Simulation summary

We ran HSE06 on r2SCAN geometries on an In atom (neighbours O at 2.07, 2.11, 2.12, 2.18 and 2.24 Å; H at 2.43 Å; nearest metal Zn at 3.05 Å; 2.43 Å from the defect) at interstitial H (charge 0; as H on metal; nearest metals Zn at 1.8 Å, In at 2.4 Å, Zn at 2.5 Å, In at 2.9 Å and Ga at 3.2 Å) in underdense amorphous InGaZnO<sub>4</sub> of density 5.53 g/cm³ (remark: a learned potential made the glass; this form is never the stable one in HSE06) and found that its s-orbital spin population in the atom's PAW sphere is -0.004 electrons, its spin-up minus spin-down p occupancy of the atom's PAW sphere is -0.003 electrons and its local d spin magnetization in the PAW sphere is 0.002 electrons.